| crystal | symmetry | case | method | remark | result |
|---|---|---|---|---|---|
| wurtzite Al0.75Sc0.25N in which Ca replaces 18.8% of the cations and 6.25% of the N sites are left vacant for charge compensation | - | fully relaxed Al27Sc12Ca9N45 supercell, one special quasi-random structure | r²SCAN | - | low-frequency dielectric constant for E ⊥ c, clamped cell 11.28; clamped static relative permittivity along the c axis 18.71 |
| alpha-Ga2O3 | - | substitutional Hf on the Ga site, q = +1, n_def = 1 × 10²⁰ cm⁻³, no scattering by free carriers | HSE06 (partly with r2SCAN force constants) + T-matrix and Boltzmann transport | the same calculation in r2SCAN missed its lab check on dopants that give free carriers; the defect's scattering is probably a little low | mode-averaged phonon-defect scattering rate at 1.5 THz with only the interatomic force constants (IFCs) perturbed 0.37 ns⁻¹; mode-averaged phonon-defect scattering rate at 2 THz with only the interatomic force constants (IFCs) perturbed 1.4 ns⁻¹; mode-averaged phonon-defect scattering rate at 3 THz with only the interatomic force constants (IFCs) perturbed 11 ns⁻¹; mode-averaged phonon-defect scattering rate at 4 THz with only the interatomic force constants (IFCs) perturbed 43 ns⁻¹; mode-averaged phonon-defect scattering rate at 6 THz with only the interatomic force constants (IFCs) perturbed 24 ns⁻¹; mode-averaged phonon-defect scattering rate at 8 THz with only the interatomic force constants (IFCs) perturbed 81 ns⁻¹ |
| Ru 4-atom cluster on α-cristobalite SiO2(101) with 4.9 F per square nanometre | - | most stable configuration found, no reaction with the surface | HSE06+D3(BJ)//r2SCAN+rVV10 | the same calculation in r2SCAN+rVV10 missed its lab check; rests on an intact structure that is metastable against reacting with the surface | binding energy per atom relative to isolated adatoms (positive = bound) 2.06 eV; average energy per atom needed to remove all atoms of the cluster from the surface to vacuum as free atoms 2.34 eV; E_frag (2 + 2 atoms, fragments adsorbed) 4.35 eV |
| an O vacancy near the interface of amorphous HfO2 on amorphous InGaZn4O7 | - | 1.8 Å into the amorphous InGaZn4O7 from interface 1, total charge +2, reaction: H in the O vacancy + H on a nearby anion → the vacancy + H2 | HISS | one path at one site in one model; the reactants have a lower arrangement; not checked against measurements | barrier for the forward reaction 1.16 eV; total-energy change from initial to final state 0.92 eV |
| amorphous InGaZnO4 | - | In atom (with a share of the trapped electrons; neighbours O at 2.13, 2.15, 2.21, 2.40 and 2.43 Å; nearest metal In at 2.84 Å; 3.62 Å from the defect) at interstitial H (charge -1; as a hydroxyl; nearest metals Zn at 2.4 Å, Zn at 2.5 Å, In at 2.6 Å, Zn at 3.0 Å and Ga at 3.4 Å) | LAK ΔSCF on r2SCAN geometries | not checked against measurements; a learned potential made the glass; metals trap two of the electrons, and in HSE06 such forms are almost never as stable as charge +1; without the cell's charged background, about 0.2 eV higher per unit of positive charge | ΔBE(In 3d) relative to the In mean in the defect-free film -0.35 eV |
| hydroxylated MgO(111), with 13.1 bridging OH per nm², after replacing 6.6 OH per nm² by Cl | - | 0.92 nm² cell | rev-vdW-DF2//r2SCAN+rVV10 | - | shift of the vacuum level from the unmodified surface, relative to the potential deep in the slab 3.56 eV |
| amorphous Al2O3 surface with OH at an areal density of 7.2 nm⁻² | - | Xe atom (no bond to the surface) of reacted XeF2 (split into Xe (with no bond to the surface) and 2 × F (on Al)), adsorbed at a surface density of 0.90 × 10¹⁴ per cm² | PBEsol ΔSCF on r2SCAN+rVV10 geometries | its lab check passed, but had no case like this; one small patch, and a learned potential made the glass; the surface is metastable, as it has a lower form; other products may be lower | Xe 3d5/2 BE (vs. E_vac of the adsorbate-free surface, one-point calibration to experiment) 675.63 eV |
| neutral Li atom interacting with a neutral Se atom in vacuum | - | lowest unrestricted SCF solution located | scalar-relativistic r2SCAN | - | ⟨S²⟩ at 1.4 Å 0.75; ⟨S²⟩ at 1.5 Å 0.76; ⟨S²⟩ at 1.6 Å 0.76; ⟨S²⟩ at 1.8 Å 0.75; ⟨S²⟩ at 2 Å 0.75 |
| the L12 Al3Sc(111) / Si-terminated fluorite NiSi2(111) junction | - | listed from the bottom up, matched at 3:7 surface cells, strained by up to 0.3%, each crystal's close-packed rows turned from the last one's by 11° | RPBE | the same calculation in r2SCAN missed its lab check; an idealized interface | W_adh for Al3Sc (bottom)/NiSi2 (top) 1.48 J m-2 |
| aluminum nitride AlN | - | substitutional Sr on the Al site, most stable geometry for each charge state | DD-r2SCAN | not checked against measurements | trace of the relaxation volume tensor for q = -1, EF at the VBM 16.9 Å^3; Ω_rel for q = -1 with EF at the conduction-band minimum 9.9 Å^3; sensitivity of the defect formation energy to biaxial tensile strain in the (001) plane, charge state -1, electron chemical potential at the VBM -485 meV/%; strain sensitivity of the charged-state formation energy at the VBM, q = -1, uniaxial tensile stress along [100], signed per unit tensile strain -173 meV/% |
| Mo (110), bare | - | reaction [C4H7O]* + Ru(EtCp)2 → EtCp* + [C4H7O]Ru(EtCp)* (Ru(EtCp)2 = bis(ethylcyclopentadienyl)ruthenium) at a full inhibitor layer of butanal (bound by butanal → C4H7O* + ½ H2; 5.9 per nm²), cell footprint 1.54 nm², gas pressure set to 10 Pa | transition-state theory on r2SCAN+rVV10 | not checked against measurements; from a constrained structure, not a true saddle; with estimated vibrations | log10(A / s⁻¹) for the reaction from the adsorbed state at 250 °C 12.9; log10[k(250 °C)/s⁻¹] for the adsorbed precursor state reacting -67.2 |
| the reaction cyclo[CCCHCHCH]* → CCHCHCHC* on Si-terminated C49-TiSi2(021) (axes a < c < b) | - | - | rev-vdW-DF2 | not checked against measurements | ΔrE for separately adsorbed species 0.38 eV |
| Ga-Zn-O in the amorphous phase (Ga:Zn at. ratio 1:1) | - | Ga atom (bonded to 4 O at 1.80 to 1.90 Å), melt-quench model no. 1, without defects | HSE06 on r2SCAN geometries | such values missed their lab check; a learned potential made the glass | ⁷¹Ga quadrupole coupling constant (C_Q) 15.1 MHz |
| monoclinic HfO2 | P2_1/c, No. 14 | Al–F complex (Al_{Hf}–F_{i}), defect charge -2, O site with CN = 3, host d(O–Hf) = 2.04–2.14 Å | r²SCAN | such values missed their lab check, which had only other elements | ΔEB(Hf 4f) w.r.t. perfect bulk (initial-state approx., 1 atom, 1.9 Å from defect center) -0.19 eV; ΔEB(Hf 4f) w.r.t. perfect bulk (initial-state approx., 1 atom, 2.1 Å from defect center) -0.33 eV; ΔEB(Hf 4f) w.r.t. perfect bulk (initial-state approx., 1 atom, 3.5 Å from defect center) -0.12 eV; ΔEB(Hf 4f) w.r.t. perfect bulk (initial-state approx., 1 atom, 3.8 Å from defect center) -0.35 eV |
| otherwise H-covered Si(001)-2×1 | - | band of the Ge-Cl stretch of Cl bonded to Ge (one mode per cell) at the reacting site after the step SiH2Cl2(g) → SiH2Cl* + Cl* (at neighbouring atoms of two dimers in one row (bare Ge and bare Ge)), 2.4 nm² cell | GGA-PBEsol | the product may have lower forms | harmonic vibrational wavenumber ν̃ 375 1/cm |
| polar orthorhombic (Pca21) Hf0.5Zr0.5O2 with Dy on 18.8% of the cation sites and compensating vacancies on 4.69% of the O sites | - | no applied stress, random alloy modelled by one Hf13Zr13Dy6O61 SQS, single-domain, axis convention: 1 the longest axis, 3 parallel to P on the fluorite-referenced branch | r2SCAN+rVV10 | not checked against measurements; the polar phase is strongly distorted; a more distorted form of the stress-free polar phase is lower | elastic constant C44 49 GPa; elastic constant C55 66 GPa; elastic constant C66 78 GPa |
| reaction Ru(C6H6)(tmm)(g) + 4 O2(g) → Ru(s) + C6H6(g) + 4 CO2(g) + 3 H2(g) | - | tmm: trimethylenemethane | rev-vdW-DF2 | this method missed its lab check, putting depositions too far uphill | reaction energy without zero-point or thermal corrections -17.36 eV; Gibbs free energy of reaction at 200 °C and 1 bar partial pressure of each gas -19.43 eV; Gibbs free energy of reaction at 300 °C and 1 bar partial pressure of each gas -19.77 eV; Gibbs free energy of reaction at 400 °C and 1 bar partial pressure of each gas -20.13 eV |
| a-In-Ga-Zn-O (In:Ga:Zn = 5:1:6) containing an H_i defect | - | q = -1, d(H–In) = 1.77 Å, 1.90 Å, d_min(H···O) = 2.20 Å | r²SCAN | a learned potential made the glass; this method's wavenumbers just missed their lab check | ω_max of H (harmonic) 1698 1/cm; Bader charge of H -0.40 e |
| tetragonal (P42/nmc) HfO2 with Sr on 3.12% of the cation sites and compensating vacancies on 1.56% of the O sites | - | stress-free, one quasi-random Hf31SrO63 cell | HSE06 on r2SCAN+rVV10 geometries | not checked against measurements; the tetragonal cell is distorted, and is tetragonal only on average | HOMO offset relative to the polar orthorhombic Pca2_1 phase, with levels aligned at the anions 0.10 eV; CBO with respect to the polar Pca21 phase, aligned at the anions 0.74 eV |
| a-In-Ga-Zn-O (In:Ga:Zn = 10:1:1) containing an O_i defect | - | site forming a peroxide O–O dimer in charge state 0, first O bound to In (2.09 Å) and In (2.24 Å), second to Zn (2.06 Å) and In (2.14 Å) | DD-PBE0 | a learned potential made the glass; not checked against measurements, and a related check on crystals missed; a single hole may be bound too weakly; one site in one model; a lower form of another sort isn't counted | correlation energy U including structural relaxation -1.02 eV |
| HfCl4···SiH3 pre-reaction complex for gas-phase abstraction leading to HfCl3 + SiH3Cl | - | spin-1/2 state | ωB97X-D3(BJ) | - | ΔS(298 K, 1 bar) relative to separated reactants -133.1 J/(mol K); internuclear distance R(Hf–Si) of the additional bond between the two reactant fragments 3.02 Å; order of the additional hafnium-silicon bond between the two reacting species from Mayer analysis 0.33; sum of Hirshfeld charges on the atoms of the first reactant -0.08 e; spin density summed over the first reactant's atoms 0.36 |
| beta-Si3N4 | - | C–P complex (C_{Si}–P_{Si}), charge +1, Cs symmetry, local vibrational mode: the 4th highest of 5, in a phonon gap | r²SCAN | its lab check passed, but had no case like this | ω_harm 811 1/cm |
| amorphous In-Ga-Zn oxide (In:Ga:Zn = 3:1:1) | - | O atom (bonded to 2 In and 2 Zn at 1.94 to 2.36 Å), defect-free, quenched sample 4 | HSE06 on r2SCAN geometries | such values missed their lab check; a learned potential made the glass | C_Q(¹⁷O) -4.96 MHz |
| Si–Si bond rupture in aqueous medium with HF as the etching species (silicon represented by the cluster SiHF2–SiH3) | - | 3 added explicit waters, c(etchant) = 1 mol/L, along the associative path | LC-ωPBE-D3(BJ)/SMD//B3LYP-D4 | this method missed its lab check | free energy of the pre-reaction complex with respect to the isolated reactants at 25 °C 22.8 kJ/mol; relative Gibbs free energy of TS1 (Si-F bond forming and 2 H transfers, 25 °C, separated reactants set to zero) 28.9 kJ/mol; free energy ΔG of the reaction intermediate referenced to infinitely separated reactants (adduct, 25 °C) 12.1 kJ/mol; free energy of the second transition state (Si–Si bond breaking with hydrogen transfer) with respect to the isolated reactants at 25 °C 94.0 kJ/mol; Gibbs free energy change from the separated reactants to the product complex at 25 °C -89.2 kJ/mol |